Calculated properties

Crystal; Space group; Theory; Incompressibility [GPa]
Ti₃Ru₄Sb₂; R3m, no. 160; r²SCAN; 198